We ran r2SCAN+rVV10 on an Ag atom occupying a Mo lattice site (Ag_Mo) in 2H-molybdenum(IV) telluride (space group #194) and found that its closest silver–tellurium distance, charge state +1 is 2.76 Å, its Ag off-site displacement, q = +1 is 0.01 Å, its closest silver–tellurium distance, charge state 0 is 2.68 Å, its Ag off-site displacement, q = 0 is 0.55 Å, its closest silver–tellurium distance, charge state -1 is 2.67 Å and its Ag off-site displacement, q = -1 is 0.55 Å.